Simulation summary

## product complex of the gas-phase reaction Si(CH3)3(NHSi(CH3)3) + Si(NH2)(OSiH3)3 → Si(CH3)3(NH2) + Si(CH3)3(NHSi(OSiH3)3), singlet; second reactant: a molecular model of an amino group on oxide; surface modeled: silicon oxynitride
PBE0-D3(BJ)//ωB97X-D3(BJ) results
remark: not checked against measurements
enthalpy at 298 K relative to the separated reactants: -44.9 kJ/mol

## product complex of the gas-phase ligand exchange Cu(acac)2 + Si2H6 → CuH(acac) + CH3C(O)CHC(CH3)OSiH2SiH3, doublet; acac: acetylacetonate
PBE0-D3(BJ)//ωB97X-D3(BJ) results
remark: not checked against measurements
enthalpy at 298 K relative to the separated reactants: 61.9 kJ/mol

## initial complex formed between MoI₄ and Si₂H₆ in the gas phase before the oxidative-addition step that yields Mo(SiH₃)₂I₄, triplet
ωB97M-V//ωB97X-D3(BJ) results
remark: not checked against measurements
enthalpy at 298 K relative to the separated reactants: -10.6 kJ/mol

## InH₂F···SiH₃F product complex formed by gas-phase ligand exchange between InHF₂ and SiH₄, singlet
PW6B95-D3(BJ)//ωB97X-D3(BJ) results
remark: not checked against measurements
enthalpy at 298 K relative to the separated reactants: -110.4 kJ/mol

## the reactant complex of the gas-phase protolysis Ta(N(CH3)2)5 + CH3OH → Ta(N(CH3)2)4(CH3O) + HN(CH3)2, singlet
PBE0-D3(BJ)//ωB97X-D3(BJ) results
remark: not checked against measurements
enthalpy at 298 K relative to the separated reactants: -24.1 kJ/mol

## an intermediate of the gas-phase insertion WO2Cl2 + GeH2 → WO2(GeH2Cl)Cl, singlet, with both the old and the new bonds
ωB97M-V//ωB97X-D3(BJ) results
remark: not checked against measurements
enthalpy at 298 K relative to the separated reactants: -122.0 kJ/mol

## reactant complex of the gas-phase abstraction MoH2(EtCp)2 + O → MoH(EtCp)2 + OH, triplet
ωB97M-V//ωB97X-D3(BJ) results
remark: not checked against measurements
enthalpy at 298 K relative to the separated reactants: -117.9 kJ/mol

## encounter complex in the gas-phase protolytic reaction of W(OH)₂Cl₃ with H₂O yielding W(OH)₃Cl₂ and HCl, doublet
ωB97M-V//ωB97X-D3(BJ) results
remark: not checked against measurements; strong spin-orbit coupling is left out
enthalpy at 298 K relative to the separated reactants: -69.3 kJ/mol

## intermediate complex in the ligand exchange SnCl₂ + Al(C₂H₅)₃ → Sn(C₂H₅)Cl + Al(C₂H₅)₂Cl in the gas phase, singlet, with both the old and the new bonds
ωB97M-V//ωB97X-D3(BJ) results
remark: not checked against measurements
enthalpy at 298 K relative to the separated reactants: -93.3 kJ/mol

## the reactant complex of the gas-phase protolysis BCl(OH)2 + H2O → B(OH)3 + HCl, singlet
PBE0-D3(BJ)//ωB97X-D3(BJ) results
remark: not checked against measurements
enthalpy at 298 K relative to the separated reactants: -30.4 kJ/mol

## the product complex of the gas-phase ligand exchange WCl5 + GeH4 → WHCl4 + GeH3Cl, doublet
PW6B95-D3(BJ)//ωB97X-D3(BJ) results
remark: not checked against measurements; strong spin-orbit coupling is left out
enthalpy at 298 K relative to the separated reactants: -4.8 kJ/mol